cubic Co<sub>3</sub>Si (Fm-3m, #225)
functional: r2SCAN
magnetic moment per atom: 1.06 μ_B/atom